DFT results

monoclinic CuTe2I(100) surface [P21/c, #14], film thickness 7.9 Å
functional: RPBE
E_vac − EF: 4.61 eV